Task: estimate the r2SCAN on HSE06 geometries result for a Lu-on-Hf substitution neighboring Cu at an interstitial site in monoclinic HfO₂ [P2₁/c, monoclinic] (charge -1, spin 1/2, about C1 symmetry, nucleus: Hf with 7 O at 2.08 to 2.30 Å and 1 Cu at 2.59 Å, 2.59 Å from the atom with the most spin) (remark: hardly checked against measurements for such a metal; this charge is never the stable one; the orbital term is left out, and may be large; the isotropic part lacks core polarization).
Answer: isotropic hyperfine coupling constant of ¹⁷⁷Hf 31.9 MHz and ¹⁷⁷Hf anisotropic hyperfine parameter b (A∥ = a + 2b) 7.85 MHz